Calculated properties

formula	symmetry	functional	result
K2AgYBr6	P21/c	r2SCAN+rVV10	principal EFG component Vzz at the K site -0.66 ×10²¹ V/m²; asymmetry parameter of the electric field gradient at K 0.26; size of the K NMR quadrupolar coupling CQ 0.963 MHz; K NQR frequency ν_NQR (highest line) 0.487 MHz; principal EFG component Vzz at the Ag site 1.55 ×10²¹ V/m²; asymmetry parameter of the electric field gradient at Ag 0.98
hexagonal Th5Sn3	P63/mcm	r2SCAN	principal EFG component Vzz at the Sn site -6.78 ×10²¹ V/m²; asymmetry parameter of the electric field gradient at Sn 0.90
SrNi4Zn8	I4/mmm	r2SCAN	principal EFG component Vzz at the Sr site 5.74 ×10²¹ V/m²; asymmetry parameter of the electric field gradient at Sr 0.00; size of the Sr NMR quadrupolar coupling CQ 42.3 MHz; Sr NQR frequency ν_NQR (highest line) 7.05 MHz; principal EFG component Vzz at the Ni site -3.54 ×10²¹ V/m²; asymmetry parameter of the electric field gradient at Ni 0.12
tetragonal La9Ru4In5	I4/mmm	r2SCAN	principal EFG component Vzz at the Ru site 21.0 ×10²¹ V/m²; asymmetry parameter of the electric field gradient at Ru 0.09; size of the Ru NMR quadrupolar coupling CQ 234 MHz; Ru NQR frequency ν_NQR (highest line) 70.1 MHz
rhombohedral Y8SiTe4Se3	R-3m	r2SCAN+rVV10	principal EFG component Vzz at the Si site 0.06 ×10²¹ V/m²; asymmetry parameter of the electric field gradient at Si 0.00; principal EFG component Vzz at the Se site 1.51 ×10²¹ V/m²; asymmetry parameter of the electric field gradient at Se 0.33
triclinic C15H9NO6	P-1	r2SCAN+rVV10	principal EFG component Vzz at the N site -2.33 ×10²¹ V/m²; asymmetry parameter of the electric field gradient at N 0.49; size of the N NMR quadrupolar coupling CQ 1.15 MHz; N NQR frequency ν_NQR (highest line) 1.00 MHz
tetragonal Sc8Ti	I4/mmm	r2SCAN	principal EFG component Vzz at the Ti site -1.03 ×10²¹ V/m²; asymmetry parameter of the electric field gradient at Ti 0.00; size of the Ti NMR quadrupolar coupling CQ 6.14 MHz; Ti NQR frequency ν_NQR (highest line) 1.31 MHz
orthorhombic La4Rh2Ir	Fdd2	r2SCAN	principal EFG component Vzz at the Rh site -10.1 ×10²¹ V/m²; asymmetry parameter of the electric field gradient at Rh 0.23
tetragonal ScNi2Si3	I4/mmm	r2SCAN	principal EFG component Vzz at the Sc site 0.86 ×10²¹ V/m²; asymmetry parameter of the electric field gradient at Sc 0.00; size of the Sc NMR quadrupolar coupling CQ 4.56 MHz; Sc NQR frequency ν_NQR (highest line) 0.977 MHz
tetragonal Sr2Cu4Ge3Si	P-4m2	r2SCAN	principal EFG component Vzz at the Sr site 1.95 ×10²¹ V/m²; asymmetry parameter of the electric field gradient at Sr 0.17; size of the Sr NMR quadrupolar coupling CQ 14.4 MHz; Sr NQR frequency ν_NQR (highest line) 2.39 MHz; principal EFG component Vzz at the Si site -4.41 ×10²¹ V/m²; asymmetry parameter of the electric field gradient at Si 0.00
monoclinic BiGaHfO5	C2/c	r2SCAN	principal EFG component Vzz at the Bi site 46.7 ×10²¹ V/m²; asymmetry parameter of the electric field gradient at Bi 0.64; size of the Bi NMR quadrupolar coupling CQ 477 MHz; Bi NQR frequency ν_NQR (highest line) 76.8 MHz; principal EFG component Vzz at the Ga site 3.28 ×10²¹ V/m²; asymmetry parameter of the electric field gradient at Ga 0.21
monoclinic Na3USn2Se6	C2/m	r2SCAN+rVV10	principal EFG component Vzz at the Sn site -0.56 ×10²¹ V/m²; asymmetry parameter of the electric field gradient at Sn 0.52